Calculated properties

tetragonal Si₃Ge(110) [diamond structure (100)]/tetragonal BaO₂(001) | r2SCAN+rVV10 | work of separation per unit area: 1.89 J m-2 | shortest nearest-neighbour distance across the interface: 1.55 Å | interface dipole potential step ΔV: 0.374 eV
cubic HoAs(100)/tetragonal ThCl₄(001) | r2SCAN+rVV10 | shortest nearest-neighbour distance across the interface: 2.79 Å | interface dipole potential step ΔV: -0.357 eV
I41/amd Sn(100) on Pm-3m ThTe(110) | r2SCAN+rVV10 | work of separation per unit area: 1.57 J m-2 | shortest nearest-neighbour distance across the interface: 3.17 Å | contact potential difference (CPD): 1.49 eV
Fm-3m Ca(111) on I41/amd HfSiO4(100) | r2SCAN+rVV10 with HSE06 band edges (remark: this method failed a lab check: a barrier's change between two metals on one substrate) | ΦBn: 1.71 eV | ΦBp: 5.58 eV
tetragonal BaSe₃(100)/tetragonal BaTiO₃(110) | r2SCAN+rVV10 | work of separation per unit area: 0.985 J m-2 | shortest nearest-neighbour distance across the interface: 2.61 Å | interface dipole potential step ΔV: 0.855 eV
amorphous SiO2/HfO2 with an oxide layer of Ba | r²SCAN (remark: a learned potential made the glass) | thickness increase: 3.11 Å | per-cation energy referenced to the corresponding crystalline oxide: -1.42 eV
Al₀.₇₅Ga₀.₂₅As₀.₆₂₅Sb₀.₃₇₅/In₀.₄₃₇₅Ga₀.₅₆₂₅As₀.₆₂₅Sb₀.₃₇₅ heterostructure, (001) orientation, at the in-plane lattice constant of InP | HSE06 with spin–orbit coupling | conduction band offset ΔEc (positive if lower in Al₀.₇₅Ga₀.₂₅As₀.₆₂₅Sb₀.₃₇₅): -0.710 eV | valence band offset ΔEv (positive if lower in In₀.₄₃₇₅Ga₀.₅₆₂₅As₀.₆₂₅Sb₀.₃₇₅): -0.414 eV | theoretical band gap Eg of Al₀.₇₅Ga₀.₂₅As₀.₆₂₅Sb₀.₃₇₅: 1.53 eV | theoretical band gap Eg of In₀.₄₃₇₅Ga₀.₅₆₂₅As₀.₆₂₅Sb₀.₃₇₅: 0.404 eV
Sb/AlSb(001) contact | r2SCAN with HSE06 band edges (remark: this method failed a lab check: a barrier's change between two contacts on one III–V crystal; this method failed a lab check: a barrier's change between two nitrides or other such compounds on Si or Ge) | ΦBn: 0.626 eV | ΦBp: 0.945 eV
CH on Bi2Se3 | r2SCAN+rVV10 (remark: unreliable, as it has next to no gap) | binding energy between the layers: 13.1 meV Å⁻² | van der Waals gap: 2.75 Å | potential step due to the interface dipole: -0.313 eV
R3m InSe(0001) on P63/mmc MoSe2(0001) | r2SCAN+rVV10 with HSE06 band edges | valence band offset ΔEv (positive if lower in MoSe₂): -0.180 eV | conduction band offset ΔEc (positive if lower in MoSe₂): -0.457 eV
orthorhombic Na₂S₅(110)/cubic BaSnO₃(110) | r2SCAN+rVV10 | work of separation per unit area: 0.675 J m-2 | shortest nearest-neighbour distance across the interface: 2.29 Å | interface dipole potential step ΔV: -0.659 eV
Im-3m Na(110) on I-42d CuInTe2(110) | r2SCAN+rVV10 with HSE06 band edges (remark: this method failed a lab check: a barrier's change between two metals on one substrate) | ΦBn: -0.0637 eV | ΦBp: 0.895 eV